First-principles data

## aqueous conversion of [VO(H2O2)(O2)2]⁻ (roughly pentagonal pyramidal, singlet, ligand bound by 4 O and 1 OH, protonated at O and coordinated O) to [VO(HO2)2(O2)]⁻ (pentagonal pyramidal, singlet, ligand bound by 4 O and 1 OH, protonated at O and coordinated O), balanced by liquid water; ligand, in any protonation state: peroxide
LC-ωPBE-D3(BJ)/SMD//B3LYP-D4 with no outer waters results
remark: not checked against measurements
standard Gibbs energy difference (products − reactants) at 25 °C: 1.0 kJ mol⁻¹

## amorphous WO3, OH coverage 4.1 nm⁻² (native WOx model), reaction OH* + H2 → H* + H2O, 1.46 nm² cell
rev-vdW-DF2//r2SCAN+rVV10 results
remark: not checked against measurements; one patch of a glass that a learned potential made
overall energy change of reaction from isolated reactants to isolated products: 1.17 eV

## gas-phase reaction SeMe(iPr) → SeMe + iPr
ωB97M-V//PBE0-D3(BJ) results
bond dissociation enthalpy, ΔH_298: 244.6 kJ mol⁻¹
free energy change ΔG for the reaction at 298 K, 1 bar: 192 kJ mol⁻¹
free energy change ΔG for the reaction at 500 K, 1 bar: 156 kJ mol⁻¹
free energy change ΔG for the reaction at 700 K, 1 bar: 121 kJ mol⁻¹

## isolated Ir atom on suspended pristine bilayer SiO2 (hexagonal)
HSE06+rVV10 on r2SCAN+rVV10 geometries results
remark: the same calculation in r2SCAN+rVV10 missed its lab check; the top is a crossing of two electronic states
penetration transition-state energy vs. free atom: 0.26 eV

## acid ionization [TaCl2(OH)3(H2O)](aq) ⇌ H⁺(aq) + [TaCl2(OH)4]⁻(aq)
ωB97M-V/SMD//B3LYP-D4 with 12 explicit outer waters plus a DLPNO-CCSD(T) correction found without them results
remark: the same calculation in ωB97M-V/SMD missed its lab check; the method's mean absolute error on like measurements is 1.9 log units
−log₁₀ K_a (T = 25 °C): 1.9

## rutile TiO2 with 2 W for Ti and 1 Ti vacancy in 8 formula units, lowest arrangement found, stress-free, space group C2/m, the ideal rutile cell's axes a ≤ b
r2SCAN+rVV10 results
remark: not checked against measurements; its symmetry isn't settled
a: 4.634 Å
length of lattice vector b: 4.634 Å
length of lattice vector c: 2.952 Å
volume per formula unit: 31.70 Å³
maximum lattice angle deviation from 90°: 0.3 °

## NbRuB (Pmma), r2SCAN structure, axes b < c < a
DFT-PBEsol results
Fermi velocity averaged over the Fermi surface: 3.19 ×10⁵ m/s

## dissociation of adsorbed CH3CO into adsorbed CH2CO and H on CO-precovered Ir(111) (7.8 CO per nm²), 1.03 nm² cell
harmonic transition-state theory on optB88-vdW//rev-vdW-DF2 results
remark: the same calculation in rev-vdW-DF2 missed its lab check on clean surfaces' barriers; the layer rearranges into a higher form than its reference, and a lower one may exist
log10(k_f/s⁻¹) at 200 °C: -1.6
log10(k_f/s⁻¹) at 300 °C: 0.9
log10(k_f/s⁻¹) at 400 °C: 2.6
log10 of the reverse rate constant in s⁻¹ at 300 °C, per site at unit coverages: 6.0